1. (0001)-oriented ruthenium with 1.3 × 10¹⁴ oxygen atoms/cm² added to its bare surface, recoil ejection of Ru from the surface, Ru launched straight out along the surface normal, E_recoil = 9.393 eV, 9×Ru-Ru + 1×Ru-O bonds, 1.09 Å under the highest atom, A = 0.76 nm², T = 0 K, one run: r2SCAN molecular dynamics attractive force drawing Ru back to the surface after 131.2 fs 0.96 eV/Å, attractive force drawing Ru back to the surface after 167.2 fs 0.49 eV/Å, attractive force drawing Ru back to the surface after 209.2 fs 0.24 eV/Å